First-principles data

Within PBEsol+SOC, Sr2AgPdNi7Au [No. 187] is found to have a density of states within about 0.4 eV of the Fermi level of 1.215 states/eV per atom, a largest spin moment on one atom of 0.472 μB and a largest orbital moment on one atom, in size of 0.052 μB.
Within r2SCAN+D3(BJ), a two-dimensional (2D) nanosheet of WMo2S4Te2 [No. 8] (2-layer stack) is found to have an ionization energy of 5.10 eV.